First-principles data

orthorhombic Ca3 In1 Ni3 [Cmcm]
functional: r2SCAN
volume-normalized absorption cross section of a small nanosphere in water (400–700 nm): 23 μm²/μm³
volume-normalized absorption cross section of a small nanosphere in water (700–1350 nm): 6.7 μm²/μm³

orthorhombic Ba1 In1 [Cmcm]
functional: r2SCAN
volume-normalized absorption cross section of a small nanosphere in water (400–700 nm): 16 μm²/μm³
volume-normalized absorption cross section of a small nanosphere in water (700–1350 nm): 5.1 μm²/μm³

tetragonal Al3 Au4 La2 Sn1 [P4̄m2]
functional: r2SCAN
volume-normalized absorption cross section of a small nanosphere in water (400–700 nm): 20 μm²/μm³
volume-normalized absorption cross section of a small nanosphere in water (700–1350 nm): 7.3 μm²/μm³

tetragonal Au4 Ca1 La1 Zn2 [P4/mmm]
functional: r2SCAN
volume-normalized absorption cross section of a small nanosphere in water (400–700 nm): 33 μm²/μm³
volume-normalized absorption cross section of a small nanosphere in water (700–1350 nm): 3.1 μm²/μm³

orthorhombic Rh1 Zr2 [Pnma]
functional: r2SCAN
volume-normalized absorption cross section of a small nanosphere in water (400–700 nm): 13 μm²/μm³
volume-normalized absorption cross section of a small nanosphere in water (700–1350 nm): 4.9 μm²/μm³

orthorhombic Au3 La3 Pd1 [Imm2]
functional: r2SCAN
volume-normalized absorption cross section of a small nanosphere in water (400–700 nm): 24 μm²/μm³
volume-normalized absorption cross section of a small nanosphere in water (700–1350 nm): 6.1 μm²/μm³

tetragonal C4 Ta4 Y1 [I4/m]
functional: r2SCAN
volume-normalized absorption cross section of a small nanosphere in water (400–700 nm): 17 μm²/μm³
volume-normalized absorption cross section of a small nanosphere in water (700–1350 nm): 5.1 μm²/μm³

Y2CoRhB2N2 [P-4m2]
functional: r2SCAN
volume-normalized absorption cross section of a small nanosphere in water (400–700 nm): 19 μm²/μm³
volume-normalized absorption cross section of a small nanosphere in water (700–1350 nm): 6.5 μm²/μm³

rhombohedral Ca1 Ni2 Sb1 [R3̄m]
functional: r2SCAN
volume-normalized absorption cross section of a small nanosphere in water (400–700 nm): 26 μm²/μm³
volume-normalized absorption cross section of a small nanosphere in water (700–1350 nm): 8.3 μm²/μm³

BaAu2Ga2Sn [P-3m1]
functional: r2SCAN
volume-normalized absorption cross section of a small nanosphere in water (400–700 nm): 14 μm²/μm³
volume-normalized absorption cross section of a small nanosphere in water (700–1350 nm): 3.1 μm²/μm³

hexagonal Pd2 Sb1 Te1 [P6̄m2]
functional: r2SCAN
volume-normalized absorption cross section of a small nanosphere in water (400–700 nm): 24 μm²/μm³
volume-normalized absorption cross section of a small nanosphere in water (700–1350 nm): 3.6 μm²/μm³

trigonal Al1 Ga2 Pt2 [P3̄m1]
functional: r2SCAN
volume-normalized absorption cross section of a small nanosphere in water (400–700 nm): 14 μm²/μm³
volume-normalized absorption cross section of a small nanosphere in water (700–1350 nm): 9.1 μm²/μm³